First-principles data

At the BEEF-vdW level, a (101) slab of PtAu4 [I4/m] (3.4 Å thick film) (remark: doubtful) shows a density of electronic states g(E) within roughly 0.2 eV on either side of the Fermi level of 0.409 states/eV per atom. At the HSE12s level, tin substituting for phosphorus (4-fold site) in CsCd4P3 [P4/mmm] (1 of 12 replaced) (remark: doubtful: the cells may be in different spin or electronic states, so their differences needn't come from the stated change) shows a calculated largest spacing between adjacent energy levels near the Fermi level of 0.580 eV. According to DFT-r2SCAN, a neutral C vacancy (next to 1 Hf, 3 Nb and 2 W) in HfNb4WC4 [P-1] (30-atom cell, from the pure elements) has an E_form of 1.2 eV. At the DFT-r2SCAN level, cadmium substituting for zinc in Cu4ZnAl [C2/m] (1 of 6 replaced) shows a ΔE_sub of 0.7 eV. At the DFT (LDA) level, a (110) slab of CoPt3 [Pmmm] (4.4 Å thick film) shows a maximum atom-resolved spin moment of 2.011 Bohr magnetons. According to DFT-PBEsol, Au3Ag4 [Immm] has a volume per atom of 17 Å³ per atom. At the MACE-MPA-0 (machine-learned potential) level, NaSc7C6 [P1] (close pair) shows a pair interaction energy (negative = attractive) of 0.278 eV. At the DFT-r2SCAN level, NbNi3 [P63/mmc] shows a bulk modulus B of 231 GPa. At the r2SCAN+SOC level, a (001) slab of Ti2W2C3 [C2/m] (10.3 Å thick film) shows a density of electronic states g(E) within roughly 0.2 eV on either side of the Fermi level of 0.430 states/eV per atom. At the DFT-HSE06 level, Li substituting for Hg in Mg2HgZnTe4 [P-4m2] (1 in 4) (remark: doubtful: the moment doesn't fit the electron count, so bands are partly filled on this k-mesh) shows a calculated largest spacing between adjacent energy levels near the Fermi level of 1.906 eV, a calculated ε(lowest unoccupied) − ε(highest occupied) of 0.000 eV, a cell spin magnetic moment of 0.513 Bohr magnetons and a maximum atom-resolved spin moment of 0.090 Bohr magnetons. At the PET-OMat-S (machine-learned potential) level, a (110) slab of RhPt [I41/amd] (9.5 Å thick film) shows a surface energy per unit area of 2.2 J/m2. According to DFT-HSE06, neutral interstitial nitrogen in SrMg6Al2 [P4/mmm] (72-atom supercell, referenced to the pure elements) (remark: doubtful: it includes the strain energy of another functional's geometry) has an E_form of -0.7 eV. According to DFT-HSE06, a neutral vacancy on the zirconium sublattice in ZrTiPd [P4/mmm] (supercell size: 54 atoms) has a density of electronic states g(E) within roughly 0.4 eV on either side of the Fermi level of 0.596 states/eV per atom. At the WC level, a (001) slab of In2BiTe [Cmcm] (6.1 Å thick film) (remark: doubtful: it includes the strain energy of another functional's geometry) shows a surface energy per unit area of 0.2 J/m2. At the rev-vdW-DF2 level, neutral scandium on the zirconium site in Sc2ZrZn [P4/mmm] (supercell size: 32 atoms) shows a density of electronic states g(E) within roughly 0.4 eV on either side of the Fermi level of 1.113 states/eV per atom. According to GW (G0W0@r2SCAN), an ultrathin sheet of ordered InSe0.75S0.25 [Pm] (layer count 2) has a calculated energy band gap of 2.4 eV. At the DFT-r2SCAN level, scandium substituting for yttrium in Y2Pd9Te [P4/mmm] (1 of 4 replaced) shows a ΔE_sub of 0.0 eV. At the HSE03 level, vanadium substituting for hafnium in HfTi4NbN6 [P4mm] (1 of 4 replaced) shows a density of electronic states g(E) within roughly 0.4 eV on either side of the Fermi level of 0.339 states/eV per atom. According to DFT-r2SCAN, a (100) slab of CsCo2S2 [I4/mmm] (5.6 Å thick film) (remark: doubtful) has a work function φ of 3.2 eV. According to DFT-PBEsol, the (010) surface of Pb3S2Te [C2/c] (13.0 Å film) has an E_vac − E_CBM of 4.0 eV. At the DFT-r2SCAN level, a (110) slab of TaPd [P4/mmm] (11.8 Å thick film) shows a surface energy per unit area of 2.5 J/m2. At the MACE-MPA-0 (machine-learned potential) level, a (110) slab of Pb5SnS6 [P2/m] (7.2 Å thick film) shows a surface energy per unit area of 0.3 J/m2. According to DFT-PBEsol, a neutral Al vacancy (next to 8 Al and 4 Cu) in IrCuAl6 [P4/mmm] (32-atom cell) has a density of electronic states g(E) within roughly 0.4 eV on either side of the Fermi level of 0.406 states/eV per atom. At the DFT-HSE06 level, a (100)-oriented film of Fe10Si (~10 Å thick, outermost Fe replaced by Ni) shows a density of electronic states g(E) within roughly 0.2 eV on either side of the Fermi level of 0.286 states/eV per atom, an electron spin polarization in an energy window around EF of -29.53 % and a maximum atom-resolved spin moment of 3.199 Bohr magnetons. At the DFT (LDA) level, a neutral vacancy on the zinc sublattice (site 1 of 4) in Ca3LaZn8 [P3] (supercell size: 36 atoms) shows a density of electronic states g(E) within roughly 0.4 eV on either side of the Fermi level of 0.547 states/eV per atom. According to DD-PBE0, lead substituting for tin in ordered BeSnP1.5As0.5 [C2] (1 of 12 replaced) has a calculated largest spacing between adjacent energy levels near the Fermi level of 1.246 eV and a calculated ε(lowest unoccupied) − ε(highest occupied) of 1.246 eV. At the DFT-HSE06 level, a (010) slab of Zr8N2O [C2/m] (3.8 Å thick film) shows a work function φ of 3.1 eV. At the DFT-r2SCAN level, Mn4CoPd2Ni [I4/mmm] shows a magnetization M of 2.3 μB per atom. According to DFT-HSE06, the (100) surface of YMn2B2 [I4/mmm] (3.4 Å film) has a magnetization M of 1.6 μB per atom. According to DFT-r2SCAN, a (010) slab of Ti2VSi2Ge [Cmmm] (4.3 Å thick film) has a density of electronic states g(E) within roughly 0.2 eV on either side of the Fermi level of 0.617 states/eV per atom. According to rVV10, a neutral H interstitial in CuZrBr6 [C2] (32-atom cell) has a calculated largest spacing between adjacent energy levels near the Fermi level of 1.658 eV and a calculated ε(lowest unoccupied) − ε(highest occupied) of 0.000 eV. According to DFT-PBEsol, a neutral Al vacancy in NaTl2AlF6 [Fm-3m] (40-atom cell) (remark: doubtful: the result may have an error that comes from the set-up or the analysis) has a maximum atom-resolved spin moment of 0.221 Bohr magnetons.